Simulation summary

| formula | space group | method | formation energy [eV/atom] |
|---|---|---|---|
| NaLa4Pd15 | #123 | r2SCAN meta-GGA | -0.7 |